Simulation summary

Within WC, Ge2N2S in I4/mmm (remark: without LO-TO splitting) is found to have a highest Γ-point phonon frequency of 662 cm^-1. CuIrS2 in P2_1/m, #11 was studied in HSE (remark: doubtful), where its calculated VBM–CBM gap equals 2.03 eV. Cu2Br3Cl in Pm was studied in rVV10, where its net magnetization equals 0.12 μB per atom. Within WC, Nb3Zn in Pm-3m, #221 (remark: doubtful) is found to have an avg. Fermi velocity vF of 3.541 10⁵ m/s. Within r²SCAN+SOC, Mo3AlGa2Sb3 in Fmm2, #42 (-2.4% (100) biaxial strain) is found to have a density of electronic states g(E) within roughly 0.2 eV on either side of the Fermi level of 0.096 states/eV per atom, an E_strained − E_unstrained of 25.12 meV atom⁻¹ and an avg. in-plane stress (+ = tension) of -10.41 GPa. SnSiO4 in I-4, #82 (external pressure of 5 GPa) was studied in PBEsol+D3(BJ) (remark: doubtful: it relaxed to a cell whose proportions differ from the given one's by over 8%), where its calculated lowest direct bandgap equals 3.132 eV. Within GGA-PBEsol, HfZr2N in C2, #5 (under uniaxial strain of +0.5% in the [100] direction) is found to have a min. optical phonon freq. at Γ (imag. as negative) of 86.19 cm^-1. AgCd2AlTe4 in I-42m (at 1.5 GPa) was studied in OFR2, where its atomic volume equals 31.1 Å³/atom. Within GGA-PBEsol, SnMg3SeTe3 in Pmm2 is found to have a CBM effective mass of 0.46 mₑ. Within Stillinger-Weber (force field), Zn2SSe in I-42d (+1% biaxial strain in the (110) plane) is found to have an atomic volume of 21.7 Å³/atom. BaPdHgIn in R3m, #160 was studied in AM05, where its density of electronic states g(E) within roughly 0.2 eV on either side of the Fermi level equals 0.592 states/eV per atom and its avg. Fermi velocity vF equals 4.730 10⁵ m/s. Cd2SnSiBi4 in I-42m, #121 was studied in LDA, where its enthalpy of formation equals 0.21 eV per atom. Ti2SiC in P4/mmm, #123 (under uniaxial strain of +0.5% in the [100] direction) was studied in LDA, where its atomic volume equals 12.6 Å³/atom. Sc2NiAs in Amm2, #38 (-2% (001) biaxial strain) was studied in HSE (remark: without LO-TO splitting), where its highest Γ-point phonon frequency equals 281 cm^-1. LiYCu4 in F-43m, #216 was studied in HSE, where its atomic volume equals 15.5 Å³/atom. ScHf2Pt3 in P4/mmm, #123 was studied in HISS (remark: without LO-TO splitting), where its highest Γ-point phonon frequency equals 226 cm^-1.